First-principles data

Q: What does HSE06 ΔSCF on r2SCAN geometries give for a Zn atom (neighbours O at 2.08, 2.09, 2.13, 2.27 and 2.33 Å; H at 1.73 Å; nearest metal In at 2.88 Å; 1.73 Å from the defect) at two interstitial H from a split H2 (charge 0; as one H on metal and a hydroxyl; the metals nearest to either H are Zn at 1.7 Å, Zn at 2.0 Å, In at 2.5 Å, In at 2.6 Å and In at 2.6 Å) in non-crystalline In–Ga–Zn oxide with [In]:[Ga]:[Zn] = 5:1:3 (remark: not checked against measurements; a learned potential made the glass)?
A: The Zn 2p binding energy relative to the average for zinc in the defect-free film is -0.15 eV.

Q: What does PBEsol ΔSCF on HSE06 geometries give for a Zn atom (bonded to 4 O at 1.90 to 2.09 Å; 3.2 Å from the defect's centre; 1.8 Å into the amorphous InGaZnO4 from the interface) at an O vacancy with added F (charge +1; 4.0 Å into the amorphous InGaZnO4 from the interface) in a stack of model 2 of an amorphous SiO₂ film on amorphous InGaZnO₄ (remark: atoms' shifts narrowly missed their lab check; one small model of the interface; includes a wider rearrangement of the stack; atoms move off their sites)?
A: The Zn 2p CLS vs. the same atom with the defect absent is -0.02 eV, the initial-state term of ΔE_B(Zn 2p) relative to the same atom in the defect-free model is -0.06 eV and the final-state (screening) contribution to the Zn 2p binding energy shift relative to the same atom in the defect-free structure is 0.04 eV.

Task: estimate the r2SCAN ΔSCF result for a Zn atom (neighbours O at 1.96, 1.97 and 2.06 Å; H at 1.82 Å; nearest metal Ga at 2.97 Å; 1.82 Å from the defect) at an O vacancy with one H 2.5 Å away (charge -1; as H on metal; the missing O was bonded to 2 In, 1 Ga and 1 Zn; the metals nearest to the vacant site are In at 1.6 Å, Ga at 1.7 Å, Zn at 2.3 Å, In at 2.6 Å and In at 3.5 Å) in amorphous In-Ga-Zn oxide (In:Ga:Zn = 2:3:1) (remark: not checked against measurements; a learned potential made the glass; metals trap two of the electrons, and in HSE06 such forms are almost never as stable as charge +1; without the cell's charged background, about 0.2 eV higher per unit of positive charge).
Answer: Zn 2p binding energy relative to the average for zinc in the defect-free film 0.30 eV

Task: estimate the LAK ΔSCF on r2SCAN geometries result for a Zn atom (neighbours O at 1.95, 1.96, 1.99 and 2.13 Å; nearest metal Ga at 2.80 Å) in non-crystalline In–Ga–Zn oxide with [In]:[Ga]:[Zn] = 2:1:3 (defect-free, melt-quenched sample 5) (remark: not checked against measurements; a learned potential made the glass).
Answer: Zn 2p binding energy relative to the average for zinc in the defect-free film 0.33 eV

Task: estimate the HSE06 ΔSCF on r2SCAN geometries result for a Zn atom (neighbours O at 1.94, 1.97, 2.08 and 2.22 Å; H at 1.75 Å; nearest metal Zn at 2.81 Å; 1.75 Å from the defect) at interstitial H (charge -1; as H on metal; nearest metals Zn at 1.8 Å, In at 2.0 Å, In at 2.1 Å, Zn at 2.9 Å and Zn at 2.9 Å) in amorphous In-Zn oxide (In:Zn = 1:2) (remark: not checked against measurements; a learned potential made the glass; usually not the lowest form at this charge; includes a lasting rearrangement of the glass; without the cell's charged background, about 0.2 eV higher per unit of positive charge).
Answer: Zn 2p binding energy relative to the average for zinc in the defect-free film 0.01 eV

Q: What does HSE06 ΔSCF on r2SCAN geometries give for a defect pair of substitutional aluminum on the zinc site and hydrogen in an interstitial position in zincblende SZn (charge 0, atom: Zn with 4 S at 2.34 to 2.38 Å, 2.3 Å from the defect) (remark: such values missed their lab check, which had only other elements)?
A: The Zn 2p core-electron binding energy shift (ΔCEBE) relative to the pristine lattice is -0.11 eV.

Task: estimate the HSE06 ΔSCF result for a Zn atom (bonded to 4 O at 1.89 to 1.99 Å; 2.2 Å from the defect's centre; 5.0 Å into the amorphous In3GaZn2O8 from the interface) at interstitial H (charge +1; 3.2 Å into the amorphous In3GaZn2O8 from the interface) in a stack of HfO₂ on In₃GaZn₂O₈ (both amorphous) (remark: atoms' shifts narrowly missed their lab check; one small model of the interface).
Answer: zinc 2p binding energy minus its average over the interior of the amorphous In₃GaZn₂O₈ lacking the defect -0.01 eV

Q: What does HSE06 ΔSCF on r2SCAN geometries give for a Zn atom (neighbours O at 1.97, 2.00 and 2.01 Å; H at 1.67 Å; nearest metal Zn at 3.29 Å; 1.67 Å from the defect) at an O vacancy holding two H (charge 0; as two H on metals; the missing O was bonded to 3 In and 1 Zn; nearest metals In at 2.1 Å, In at 2.1 Å, Zn at 2.3 Å, In at 2.5 Å and Zn at 2.9 Å) in non-crystalline In–Ga–Zn oxide with [In]:[Ga]:[Zn] = 3:1:1 (remark: not checked against measurements; a learned potential made the glass)?
A: The Zn 2p binding energy relative to the average for zinc in the defect-free film is -0.04 eV.

Task: estimate the HSE06 ΔSCF on r2SCAN geometries result for a Zn atom (neighbours O at 2.00, 2.01, 2.05, 2.16 and 2.17 Å; nearest metal Zn at 2.85 Å) in non-crystalline In–Ga–Zn oxide with [In]:[Ga]:[Zn] = 5:1:6 (defect-free, melt-quenched sample 5) (remark: not checked against measurements; a learned potential made the glass).
Answer: Zn 2p binding energy relative to the average for zinc in the defect-free film -0.26 eV

Task: estimate the LAK ΔSCF on r2SCAN geometries result for a Zn atom (neighbours O at 1.97, 2.02, 2.03 and 2.10 Å; nearest metal Ga at 2.86 Å; 3.79 Å from the defect) at an O vacancy (charge +2; the missing O was bonded to 1 Ga and 3 Zn; nearest metals Ga at 2.1 Å, Zn at 2.4 Å, Zn at 2.4 Å, Zn at 2.6 Å and Zn at 3.3 Å) in amorphous Ga-Zn oxide (Ga:Zn = 1:2) (remark: not checked against measurements; a learned potential made the glass; includes a lasting rearrangement of the glass; without the cell's charged background, about 0.2 eV higher per unit of positive charge).
Answer: Zn 2p binding energy relative to the average for zinc in the defect-free film 0.37 eV

Task: estimate the HSE06 ΔSCF on r2SCAN geometries result for a Zn atom (with a share of the trapped electrons; neighbours O at 1.97, 1.99 and 2.21 Å; nearest metal Ga at 2.34 Å; 2.04 Å from the defect) at an O vacancy (charge 0; the missing O was bonded to 1 In, 1 Ga and 2 Zn; nearest metals Ga at 1.7 Å, Zn at 2.0 Å, In at 2.4 Å, Zn at 2.5 Å and Ga at 3.2 Å) in non-crystalline In–Ga–Zn oxide with [In]:[Ga]:[Zn] = 3:2:1 (remark: not checked against measurements; a learned potential made the glass).
Answer: Zn 2p binding energy relative to the average for zinc in the defect-free film -0.12 eV

Task: estimate the HSE06 ΔSCF on r2SCAN geometries result for a Zn atom (with a share of the trapped electrons; neighbours O at 1.94, 2.01 and 2.22 Å; nearest metal Zn at 2.32 Å; 2.02 Å from the defect) at an O vacancy holding one H (charge -1; as H on metal; the missing O was bonded to 5 Zn; nearest metals Zn at 2.0 Å, Zn at 2.0 Å, Zn at 2.2 Å, Zn at 2.4 Å and Zn at 2.5 Å) in amorphous gallium-zinc oxide (1:5 Ga:Zn) (remark: not checked against measurements; a learned potential made the glass; it may ionize in a larger cell; metals trap two of the electrons, and in HSE06 such forms are almost never as stable as charge +1; without the cell's charged background, about 0.2 eV higher per unit of positive charge).
Answer: Zn 2p binding energy relative to the average for zinc in the defect-free film -0.71 eV

Task: estimate the LAK ΔSCF on r2SCAN geometries result for a Zn atom (neighbours O at 1.88, 1.97 and 2.10 Å; H at 1.64 Å; nearest metal Zn at 2.64 Å; 1.61 Å from the defect) at an O vacancy holding one H (charge +1; as H on metal; the missing O was bonded to 1 Ga and 3 Zn; nearest metals Zn at 1.6 Å, Ga at 2.3 Å, Zn at 2.5 Å, Ga at 3.0 Å and Zn at 3.2 Å) in non-crystalline In–Ga–Zn oxide with [In]:[Ga]:[Zn] = 1:3:6 (remark: not checked against measurements; a learned potential made the glass; without the cell's charged background, about 0.2 eV higher per unit of positive charge).
Answer: Zn 2p binding energy relative to the average for zinc in the defect-free film 0.24 eV

Q: What does HSE06 ΔSCF on r2SCAN geometries give for a Zn atom (neighbours O at 1.89, 1.93, 1.96 and 2.06 Å; nearest metal Zn at 2.68 Å; 2.51 Å from the defect) at interstitial H (charge +1; as a hydroxyl; nearest metals Zn at 2.3 Å, Zn at 2.5 Å, Zn at 2.5 Å, Zn at 2.5 Å and In at 2.6 Å) in amorphous indium-zinc oxide (1:3 In:Zn) (remark: not checked against measurements; a learned potential made the glass; without the cell's charged background, about 0.2 eV higher per unit of positive charge)?
A: The Zn 2p binding energy relative to the average for zinc in the defect-free film is 0.34 eV.

Q: What does r2SCAN ΔSCF give for a Zn atom (neighbours O at 1.86, 2.02, 2.16 and 2.18 Å; nearest metal Zn at 2.87 Å; 2.42 Å from the defect) at an O vacancy (charge +2; the missing O was bonded to 1 Ga and 2 Zn; nearest metals Zn at 1.9 Å, Ga at 2.4 Å, Zn at 2.4 Å, Ga at 2.7 Å and Zn at 2.8 Å) in amorphous gallium-zinc oxide (1:1 Ga:Zn) (remark: not checked against measurements; a learned potential made the glass; without the cell's charged background, about 0.2 eV higher per unit of positive charge)?
A: The Zn 2p binding energy relative to the average for zinc in the defect-free film is 0.72 eV.

Q: What does HSE06 ΔSCF on r2SCAN geometries give for a Zn atom (neighbours O at 1.95, 1.96 and 2.10 Å; H at 1.64 Å; nearest metal Ga at 2.91 Å; 1.64 Å from the defect) at an O vacancy holding one H (charge +1; as H on metal; the missing O was bonded to 2 Ga and 1 Zn; nearest metals Ga at 1.6 Å, Zn at 1.9 Å, Ga at 2.1 Å, Zn at 3.4 Å and Zn at 3.7 Å) in amorphous gallium-zinc oxide (2:1 Ga:Zn) (remark: not checked against measurements; a learned potential made the glass; without the cell's charged background, about 0.2 eV higher per unit of positive charge)?
A: The Zn 2p binding energy relative to the average for zinc in the defect-free film is -0.05 eV.

Task: estimate the LAK ΔSCF on r2SCAN geometries result for the metal atom (of those within 4 Å) whose 1s level changes most at an O vacancy (charge +2) in amorphous In-Zn oxide (In:Zn = 1:5) (remark: not checked against measurements; a learned potential made the glass; without the cell's charged background, about 0.2 eV higher per unit of positive charge; some sites aren't minima in HSE06; some sites include a lasting rearrangement of the glass).
Answer: mean Zn 2p core-level binding-energy shift over 24 Zn sites (relative to the Zn mean in the defect-free film) 0.63 eV, minimum Zn 2p core-level shift (CLS) across 24 Zn sites, referenced to the mean Zn binding energy in the defect-free film -0.08 eV, Zn 2p BE shift vs. the defect-free film's Zn mean (highest of 24 sites occupied by Zn) 1.12 eV, Zn 2p BE shift vs. the defect-free film's Zn mean (average of the 16 sites with 3 O as bonded neighbors) 0.79 eV and Zn 2p BE shift vs. the defect-free film's Zn mean (average of the 8 sites with 4 O as bonded neighbors) 0.32 eV

Q: What does LAK ΔSCF on r2SCAN geometries give for a Zn atom (with a share of the trapped electrons; neighbours O at 1.94, 1.94 and 2.29 Å; nearest metal In at 2.72 Å; 2.82 Å from the defect) at an O vacancy holding one H (charge -1; as H on metal; the missing O was bonded to 4 In; nearest metals In at 1.7 Å, In at 2.4 Å, In at 2.5 Å, In at 2.5 Å and Zn at 2.8 Å) in amorphous indium-zinc oxide (2:1 In:Zn) (remark: not checked against measurements; a learned potential made the glass; it may ionize in a larger cell; metals trap two of the electrons, and in HSE06 such forms are almost never as stable as charge +1; includes a lasting rearrangement of the glass; without the cell's charged background, about 0.2 eV higher per unit of positive charge)?
A: The Zn 2p binding energy relative to the average for zinc in the defect-free film is 0.26 eV.

Q: What does LAK ΔSCF on r2SCAN geometries give for a Zn atom (neighbours O at 1.97, 1.99 and 2.08 Å; H at 1.60 Å; nearest metal Zn at 2.88 Å; 1.6 Å from the defect) at an O vacancy holding one H (charge -1; as H on metal; the missing O was bonded to 1 In and 2 Zn; nearest metals Zn at 1.7 Å, Zn at 1.9 Å, In at 2.3 Å, Ga at 3.3 Å and Ga at 3.7 Å) in non-crystalline In–Ga–Zn oxide with [In]:[Ga]:[Zn] = 1:2:1 (remark: not checked against measurements; a learned potential made the glass; metals trap two of the electrons, and in HSE06 such forms are almost never as stable as charge +1; without the cell's charged background, about 0.2 eV higher per unit of positive charge)?
A: The Zn 2p binding energy relative to the average for zinc in the defect-free film is 0.34 eV.

Q: What does PBEsol ΔSCF on r2SCAN geometries give for a defect pair of substitutional sulfur on the nitrogen site and substitutional zinc on the gallium site in α-GaN (charge 0, atom: Zn with 3 N at 1.97 Å and 1 S at 2.27 Å, part of the defect) (remark: such values missed their lab check, which had only other elements)?
A: The ΔE_B(Zn 2p) relative to Zn_Ga (q = -1) is 0.81 eV.

Task: estimate the r2SCAN ΔSCF result for a Zn atom (neighbours O at 1.94, 2.05, 2.16 and 2.19 Å; H at 1.66 Å; nearest metal In at 3.09 Å; 1.66 Å from the defect) at an O vacancy holding one H (charge -1; as H on metal; the missing O was bonded to 1 In, 1 Ga and 1 Zn; nearest metals Ga at 1.5 Å, In at 1.8 Å, Zn at 2.1 Å, In at 3.6 Å and In at 3.6 Å) in non-crystalline In–Ga–Zn oxide with [In]:[Ga]:[Zn] = 2:1:1 (remark: not checked against measurements; a learned potential made the glass; it may ionize in a larger cell; metals trap two of the electrons, and in HSE06 such forms are almost never as stable as charge +1; without the cell's charged background, about 0.2 eV higher per unit of positive charge).
Answer: Zn 2p binding energy relative to the average for zinc in the defect-free film -0.17 eV

Q: What does HSE06 ΔSCF on r2SCAN geometries give for a Zn atom (neighbours O at 2.02, 2.03, 2.03 and 2.17 Å; H at 1.83 Å; nearest metal Zn at 2.96 Å; 1.83 Å from the defect) at interstitial H (charge -1; as H on metal; nearest metals Zn at 1.8 Å, In at 2.0 Å, Zn at 2.6 Å, Ga at 2.8 Å and Ga at 2.9 Å) in non-crystalline In–Ga–Zn oxide with [In]:[Ga]:[Zn] = 1:3:2 (remark: not checked against measurements; a learned potential made the glass; usually not the lowest form at this charge; without the cell's charged background, about 0.2 eV higher per unit of positive charge)?
A: The Zn 2p binding energy relative to the average for zinc in the defect-free film is -0.08 eV.

Q: What does r2SCAN ΔSCF on HSE06 geometries give for a Zn atom (bonded to 4 O at 1.89 to 2.21 Å; 2.1 Å from the defect's centre; 0.3 Å into the amorphous InGaZn4O7 from the interface) at an O vacancy (charge +2; 0.1 Å into the amorphous Al2O3 from the interface) in a stack of amorphous Al2O3 on amorphous InGaZn4O7 (remark: atoms' shifts narrowly missed their lab check; one small model of the interface; includes a wider rearrangement of the stack)?
A: The zinc 2p binding energy minus its average over the interior of the amorphous InGaZn₄O₇ lacking the defect is 1.55 eV.

Task: estimate the HSE06 ΔSCF on r2SCAN geometries result for a Zn atom (neighbours O at 1.85, 1.86 and 1.99 Å; nearest metal Zn at 2.86 Å; 1.99 Å from the defect) at an O vacancy (charge +2; the missing O was bonded to 3 In and 1 Zn; nearest metals Zn at 2.0 Å, In at 2.2 Å, In at 2.6 Å, Zn at 2.8 Å and In at 3.2 Å) in non-crystalline In–Ga–Zn oxide with [In]:[Ga]:[Zn] = 2:1:2 (remark: not checked against measurements; a learned potential made the glass; without the cell's charged background, about 0.2 eV higher per unit of positive charge).
Answer: Zn 2p binding energy relative to the average for zinc in the defect-free film 0.71 eV

Q: What does HSE06 ΔSCF on r2SCAN geometries give for a Zn atom (neighbours O at 1.93, 1.96 and 2.11 Å; H at 1.70 Å; nearest metal Zn at 2.62 Å; 1.7 Å from the defect) at interstitial H (charge -1; as H on metal; nearest metals Zn at 1.7 Å, Zn at 1.7 Å, Zn at 2.1 Å, In at 3.4 Å and Zn at 3.5 Å) in amorphous In-Zn oxide (In:Zn = 1:1) (remark: not checked against measurements; a learned potential made the glass; usually not the lowest form at this charge; includes a lasting rearrangement of the glass; without the cell's charged background, about 0.2 eV higher per unit of positive charge)?
A: The Zn 2p binding energy relative to the average for zinc in the defect-free film is 0.43 eV.

Task: estimate the r2SCAN ΔSCF result for a Zn atom (neighbours O at 1.88, 2.01 and 2.02 Å; H at 1.63 Å; nearest metal Zn at 2.72 Å; 1.63 Å from the defect) at an O vacancy with one H 3.4 Å away (charge -1; as H on metal; the missing O was bonded to 1 Ga and 2 Zn; the metals nearest to the vacant site are Zn at 1.6 Å, Zn at 1.7 Å, Zn at 2.1 Å, Zn at 2.2 Å and Zn at 3.3 Å) in non-crystalline In–Ga–Zn oxide with [In]:[Ga]:[Zn] = 1:1:4 (remark: not checked against measurements; a learned potential made the glass; it may ionize in a larger cell; metals trap two of the electrons, and in HSE06 such forms are almost never as stable as charge +1; includes a lasting rearrangement of the glass; without the cell's charged background, about 0.2 eV higher per unit of positive charge).
Answer: Zn 2p binding energy relative to the average for zinc in the defect-free film 0.23 eV